## As1 Mg2 Sb3 Sr4 (Cm)
WC results
calculated band gap: 1.0 eV

## C3 Ga1 N1 Sn3 (Pm)
LDA results
volume: 14 Å3/atom